Computed values

formula & theory & distance to the nearest Ta atom (at the easiest hop's saddle) [Å] & height above the clean surface's outermost atom (at the easiest hop's saddle) [Å] & Bader charge (at the easiest hop's saddle) [e] & magnitude of its Hirshfeld spin moment (at the easiest hop's saddle) [μB] \\
\hline
isolated ruthenium adatom on the (110) surface of tantalum subjected to 1.5% tensile biaxial strain & r2SCAN+rVV10 & 2.36 & 1.77 & -0.92 & 0.00 \\
one H atom adsorbed on the Ta-terminated side of a clean θ-TaN(0001) slab & rev-vdW-DF2 & 1.93 & 1.25 & -0.54 & 0.00 \\